Simulation summary

DFT-PBE run on Co2GeSi(100) surface (P2_1), 9.1 Å film finished: work function = 4.52 eV
DFT-PBEsol run on MoAs (P63/mmc), neutral N interstitial, 32-atom cell finished: density of electronic states g(E) within roughly 0.4 eV on either side of the Fermi level = 0.462 states/eV per atom
AM05 run on InLuNiZn (F-43m), Ga incorporated on the Zn sublattice (Ga_Zn), 1 in 8 finished: density of electronic states g(E) within roughly 0.4 eV on either side of the Fermi level = 0.405 states/eV per atom
DFT-r2SCAN run on C3NZr4 (Pm-3m) finished: B0 = 241 GPa